DFT results

When Mn<sub>i</sub> in silicon-I (charge 0, spin 3/2, about C3v symmetry, nucleus: Si with 4 Si at 2.36 to 2.42 Å and 1 Mn at 2.70 Å, 2.7 Å from the atom with the most spin, mean of 3 alike) is calculated with r²SCAN on HSE06 geometries (remark: the isotropic part lacks core polarization), the ²⁹Si Fermi contact term is -2.61 MHz and the ²⁹Si dipolar hyperfine coupling T (A∥ = a<sub>iso</sub> + 2T) is -1.78 MHz. We ran r²SCAN ΔSCF on HSE06 geometries on an O atom (bonded to 3 Hf at 2.14 to 2.24 Å and 1 In at 2.29 Å; 0.5 Å into the amorphous HfO2 from the interface) in a stack of a-HfO<sub>2</sub> on a-In<sub>3</sub>GaZn<sub>2</sub>O<sub>8</sub> (remark: atoms' shifts narrowly missed their lab check; one small model of the interface; includes this model's interface dipole) and found that its O 1s binding energy shift relative to the average inside the amorphous In<sub>3</sub>GaZn<sub>2</sub>O<sub>8</sub> is 0.39 eV. We ran LAK on r²SCAN geometries on a Zn atom (bonded to 3 O and 1 H; to 3 O without the defect; 1.71 Å from the defect) at an O vacancy holding two H (charge 0; as two H on metals; the missing O was bonded to 1 Ga and 2 Zn; nearest metals Zn at 1.7 Å, Ga at 2.2 Å, Zn at 2.6 Å, Zn at 3.3 Å and Ga at 3.7 Å) in InGaZnO<sub>4</sub> in a low-density amorphous state at 5.53 g/cm³ (remark: such values missed their lab check; a learned potential made the glass; includes a lasting rearrangement of the glass) and found that its C_Q (e²qQ/h) of ⁶⁷Zn is -10.4 MHz. When atomic H on OH/NH-covered β-Si<sub>3</sub>N<sub>4</sub>(0001) (6.0 and 6.0 per square nanometre, respectively) (adsorbate surface density 0.67 × 10¹⁸ m⁻²) is calculated with ωB97M-V//r²SCAN+rVV10 (remark: not checked against measurements; the surface is metastable, as it has a lower form), the E<sub>slab</sub>+ads − E<sub>slab</sub> − E<sub>ads</sub>,free is 0.04 eV and the adsorption energy referenced to half a gas-phase H<sub>2</sub> molecule is 2.39 eV. We ran rev-vdW-DF2 on the CH<sub>3</sub>C(C)C(CH<sub>2</sub>)CH<sub>3</sub> + O → CH<sub>3</sub>C(CH<sub>2</sub>)C(C)CH<sub>2</sub> + OH reaction with all species adsorbed on Ru(10-15) (remark: this method missed its lab check) and found that its barrier height from the separately adsorbed reactants is 1.34 eV. When As on O's site in beta-Ga2O3 in C2/m (charge +2, spin 1/2, on the O site with 3 Ga at a mean 1.91 Å, about C1 symmetry, nucleus: O with 4 Ga at 1.89 to 2.14 Å, 3.03 Å from the atom with the most spin) is calculated with DD-PBE0 on HSE06 geometries (remark: this charge is never the stable one), the isotropic hyperfine parameter a for ¹⁷O is -16.6 MHz, the ¹⁷O axial hyperfine parameter b with A∥ = a + 2b is -5.49 MHz, the quadrupolar coupling constant χ of oxygen-17 is -2.67 MHz and the atomic spin population (Voronoi partitioning) is 0.035 electrons. We ran r²SCAN+rVV10 on HF/a-HfO<sub>2</sub>, clean amorphous surface (coverage 0.84 × 10¹⁴ cm⁻², molecular state) (remark: one small patch, and a learned potential made the glass; at best metastable, as a reacted form is lower in r2SCAN+rVV10) and found that its Bader charge on the adsorbate (net, positive for electron loss) is -0.08 e and its vacuum energy level shift on adsorption is 0.05 eV. We ran transition-state theory on r²SCAN+rVV10 on tetrakis(ethylmethylamido)hafnium adsorbed on a full inhibitor layer of butylphosphonic acid (bound by BuPO3H2 → PC4H10O3* + ½ H2; 5.4 per nm²), less one molecule per cell, on bare Cu(111) (1.48 nm² cell, gas at 10 Pa) (remark: not checked against measurements; the reference layer relaxed to a lower form; with estimated vibrations) and found that its lg θ<sub>eq</sub> for molecular adsorption at 250 °C, with no reactions considered is -11.4. We ran ωB97M-V//ωB97X-D3(BJ) on gaseous BH(SiMe3) (name: hydrido(trimethylsilyl)boron) (remark: not checked against measurements) and found that its electron affinity E(optimized neutral) − E(optimized anion) is 0.86 eV. We ran HSE06 hybrid DFT on the (N<sub>O</sub>–V<sub>O</sub>) defect complex in α-quartz silica (ground-state configuration in each charge state) (remark: not checked against measurements) and found that its gradient of formation energy against tensile biaxial strain, (001) plane, charge -1, p-type limit (E<sub>F</sub> at VBM) is -1 meV/%, its dE_f/dε for uniaxial stress ∥ [100] (ε > 0 in tension, q = -1, E<sub>F</sub> = E<sub>VBM</sub>, min. over orientations) is -28 meV/% and its strain coefficient of the formation energy (tension positive) for uniaxial loading along [100] with free lateral relaxation, most positive over orientations, charge -1, Fermi level at E<sub>V</sub> is 37 meV/%. When gaseous W(CO)3⁺ (doublet, cation of: tricarbonyltungsten) is calculated with ωB97X-D3(BJ), the ZPE is 0.678 eV, the lowest vibrational frequency in the harmonic approximation is 84 cm⁻¹ and the ω<sub>max</sub> (harmonic) is 2217 cm⁻¹. When adsorbed Co(CO)<sub>3</sub>(NO) on CoSi(100) (mixed Co/Si termination, Cl precoverage 6.8 nm⁻²) (lateral cell area: 1.17 nm²) is calculated with r²SCAN+rVV10//rev-vdW-DF2 (remark: the same calculation in rev-vdW-DF2 missed its lab check on clean surfaces; the surface itself rearranges; a bond is so stretched that an adsorbate may be little more than its pieces; the layer rearranges into a higher form than its reference, and a lower one may exist; the slab's lower magnetic state isn't used), the chemisorption or physisorption energy (negative if bound) is -2.03 eV. We ran DFT (PBEsol) on polar orthorhombic (Pca21) Hf0.5Zr0.5O2 with Sr on 3.12% of the cation sites and compensating vacancies on 1.56% of the O sites ((111) film at +3% biaxial strain, one quasi-random Zr16Hf15SrO63 cell, single domain, axis 1 the long one and 3 along the polarization as counted from fluorite) (remark: not checked against measurements) and found that its stiffness coefficient C44 is 64 GPa, its stiffness coefficient C55 is 36 GPa and its stiffness coefficient C66 is 74 GPa. When an O atom (neighbours Ga at 1.78 Å (which has 4 O), Ga at 1.85 Å (4 O), In at 2.16 Å (6 O); 2.92 Å from the defect) at an O vacancy (charge +2; the missing O was bonded to 1 In and 2 Ga; nearest metals Ga at 2.6 Å, In at 2.7 Å, Ga at 2.8 Å, Zn at 3.3 Å and Ga at 3.3 Å) in amorphous In-Ga-Zn-O (In:Ga:Zn = 2:1:2) is calculated with HSE06 ΔSCF on r²SCAN geometries (remark: not checked against measurements; a learned potential made the glass; without the cell's charged background, about 0.2 eV higher per unit of positive charge), the O 1s core-level binding energy shift relative to the O average in the defect-free film is 0.42 eV. When polar orthorhombic (Pca21) ZrO2 with Ta on 12.5% of the cation sites and compensating vacancies on 3.12% of the cation sites (stress-free, one quasi-random Zr27Ta4O64 cell, uniform polarization reversal with oxygen crossing the cation planes, through Pbcm) is calculated with DFT-LDA (remark: the same calculation in r2SCAN+rVV10 missed its lab check; real films switch at far lower fields), the E<sub>c</sub> (intrinsic, max. path slope, forward) is 16.2 MV/cm and the backward intrinsic coercive field (maximum-slope estimate from the switching path) is 16.8 MV/cm. We ran a collision-limit estimate on ωB97M(2)//PBE0-D3(BJ) on the gas-phase reaction Ti(OMe)3(SMe) → Ti(OMe)3 + SMe (remark: not checked against measurements) and found that its maximum possible log10 k∞ at 200 °C, k∞ in s⁻¹ is -11.3, its maximum possible log10 k∞ at 300 °C, k∞ in s⁻¹ is -5.7 and its maximum possible log10 k∞ at 400 °C, k∞ in s⁻¹ is -1.8. When magnesium- and silicon-codoped wurtzite GaN, with 8.33% and 8.33% of cation sites occupied, respectively ((0001) growth plane, -2% biaxial strain, disorder represented by a single quasi-random Ga<sub>40</sub>Mg<sub>4</sub>Si<sub>4</sub>N<sub>48</sub> supercell) is calculated with r²SCAN+rVV10 (remark: not checked against measurements), the ε<sub>⊥</sub>^S (static, E ⊥ c) is 9.06 and the static dielectric constant along c at fixed strain is 10.36. We ran PBEsol (partly with r²SCAN force constants) + T-matrix and Boltzmann transport on W<sub>Ga</sub> in wurtzite gallium nitride in P6<sub>3</sub>mc (q = +3, defect density 1×10²⁰ cm⁻³, without phonon-carrier scattering, orientational average) (remark: the same calculation in r2SCAN missed its lab check on dopants that give free carriers; from a small supercell, whose images affect the defect strongly) and found that its phonon thermal conductivity at 300 K with the defect's mass mismatch but unchanged force constants is 110 W m-1 K-1. When C<sub>2</sub>H<sub>5</sub>(a) → C<sub>2</sub>H<sub>4</sub>(a) + H(a) on IrAl(110)-Al/Ir is calculated with harmonic transition-state theory on rev-vdW-DF2 (remark: this method missed its lab check on barriers), the base-10 logarithm of the forward reaction rate constant in s⁻¹ at 200 °C is 7.5, the base-10 logarithm of the forward reaction rate constant in s⁻¹ at 300 °C is 8.3, the base-10 logarithm of the forward reaction rate constant in s⁻¹ at 400 °C is 8.9 and the log10(k<sub>rev</sub>/s⁻¹) at 300 °C, per site at unit coverages is 2.0. When silicon impurity at the CSL Σ5 (210)[001] symmetric tilt boundary in fcc iridium (solute coverage of one atom per 0.83 nm²) is calculated with r2SCAN meta-GGA (remark: this method missed its lab check), the minimum segregation energy over all sites, relative to a substitutional site in bulk Ir (negative if bound) is -1.28 eV. We ran PBEsol on r²SCAN geometries on Mg on Hf's site (3.2 Å into the monoclinic HfO2(010) from the electrode's outer plane; nearest its centre are Mg at 0.0 Å, O at 2.0 Å and O at 2.0 Å) in a stack of m-phase HfO<sub>2</sub>(010) film between TiN(001) contacts with 3.7 added oxygen atoms per square nanometer (remark: atoms' shifts narrowly missed their lab check; one small model of the interface) and found that its initial-state contribution to the defect-induced Hf 4f binding-energy shift of an atom 3.2 Å from the defect's center is -0.08 eV, its initial-state contribution to the defect-induced O 1s binding-energy shift of an atom 3.3 Å from the defect's center is -0.08 eV, its initial-state contribution to the defect-induced Ti 2p binding-energy shift of an atom 3.3 Å from the defect's center is -0.47 eV, its defect-induced Hf 4f XPS binding energy shift in the initial-state approximation for the one atom of the lower-valued of 2 types located 3.4 Å from the center of the defect is -0.32 eV, its initial-state ΔBE(Hf 4f) due to the defect (single atom, higher ΔBE of 2 site types 3.4 Å from defect center) is 0.01 eV and its initial-state contribution to the defect-induced N 1s binding-energy shift of an atom 3.5 Å from the defect's center is -0.15 eV. We ran r²SCAN+rVV10 on an R-type BN homobilayer with Ab Bc stacking (compressive normal stress of 8 GPa across the layers, letters run bottom to top, capital letters denote anions) (remark: not checked against measurements) and found that its vertical distance between the nearest atomic planes of adjacent layers is 2.917 Å, its Δφ (electrostatic potential in vacuum, above minus below) is 288.9 mV, its wavenumber of the rigid-layer shear mode is 62.6 cm⁻¹, its interlayer breathing frequency ω<sub>LB</sub> in the rigid-layer model is 165.4 cm⁻¹, its ΔV (electrostatic potential averaged over atomic sites, top layer − bottom layer) is 280.5 mV and its interlayer charge transfer (electrons moved from the lower to the upper layer) is -8.59 ×10¹² cm⁻². When the reaction O-[C3H9Si]* + HfCl4 → O-HfCl3* + [C3H9Si]Cl at a full inhibitor layer of (dimethylamino)trimethylsilane (bound by SiMe3(NMe2) + H* → SiC3H9* + C2H7N; 3.0 per nm²), less one molecule per cell, on hydroxylated m-ZrO<sub>2</sub>(-111) slab carrying 4.5 bridging OH per nm² (1.33 nm² periodic slab, gas held at 10 Pa) is calculated with transition-state theory on optB88-vdW//r²SCAN+rVV10 (remark: not checked against measurements; with estimated vibrations), the log10 of the rate constant from the adsorbed state in s⁻¹ at 250 °C is 1.1. When a surface W atom (bonded to H and 10 W, and to C of the adsorbate; level with the adsorbate-free surface's top heavy atom; one of 2 alike) beside the adsorbed product of the step SiMe3* → SiMe2* + Me* (earlier: SiMe3(NMe2) dissociates at its bond to NMe2) on bare W(110) (coverage 0.88 per nm²) is calculated with PBEsol ΔSCF on r²SCAN+rVV10 geometries (remark: its lab check passed, but had no case like this; the product may have lower forms), the binding energy E<sub>b</sub> of the tungsten 4f7/2 level with respect to the Fermi energy after calibration to one experimental line is 31.26 eV and the W 4f7/2 relative binding energy (substrate line set to zero) is -0.13 eV.